{"compound": "clean α-Al₂O₃(0001) slab", "system": "surface Al atom (bonded to 3 O, and to O of the adsorbate; 0.3 Å above the adsorbate-free surface's top heavy atom) beside intact adsorbed WOCl4, adsorbed at a surface density of 0.73 × 10¹⁴ per cm²", "method": "HSE06 ΔSCF on r2SCAN+rVV10 geometries", "remark": "its lab check passed, but had no case like this; partly dissociated, with a bond stretched by over 18%; at best metastable, as a reacted form is lower; a bond of the surface opens", "Al 2p3/2 binding energy shift relative to the substrate peak [eV]": 0.16}